{"formula": "B-Ta2O5", "sg": "C2/c", "xc": "HSE06 hybrid DFT", "minimum distance from Ta to its nearest neighbors [Å]": 1.834, "longest Ta–X distance (X = first-shell neighbor) [Å]": 2.147}